1. RhAl in Pm-3m, W diffusion by exchange with a vacancy, occupying the Rh lattice site, associated with a missing Rh atom: r2SCAN meta-GGA (remark: not checked against measurements) binding energy of the solute–vacancy pair (positive values mean binding) -0.03 eV
2. loss of isopropyl from gas-phase Y(iPr)Cl2 to give YCl2: CCSD(T)//ωB97X-D3(BJ) (remark: not checked against measurements) energy required to break the bond at T = 0 K 2.66 eV
3. (0001) Al0.25Ga0.75N capped with Al2O3, Al atom (bonded to 1 O at 1.77 Å, 1 F at 1.79 Å and 2 N at 1.86 to 1.89 Å; bonded to the added F; 0.6 Å into the Al0.25Ga0.75N from the interface at the Ga face (0001) of Al0.25Ga0.75N) at an N vacancy with added F (charge 0; 0.6 Å into the Al0.25Ga0.75N from the interface at the Ga face (0001) of Al0.25Ga0.75N) in a stack: HSE06 hybrid DFT (remark: one small model of the interface; the glass has partly ordered) ground-state IAO charge of Al 1.23 e
4. a-In–Ga–Zn–O with cation ratio In:Ga:Zn = 3:1:1, Zn atom (neighbours O at 2.04, 2.05, 2.05 and 2.27 Å; H at 1.92 Å; nearest metal In at 3.13 Å; 1.92 Å from the defect) at interstitial H (charge -1; as H on metal; nearest metals Zn at 1.9 Å, In at 1.9 Å, In at 2.1 Å, In at 3.1 Å and In at 3.2 Å): r2SCAN meta-GGA (remark: such values missed their lab check; a learned potential made the glass; usually not the lowest form at this charge; includes a lasting rearrangement of the glass) C_Q(⁶⁷Zn) 19.9 MHz, quadrupolar asymmetry 0.64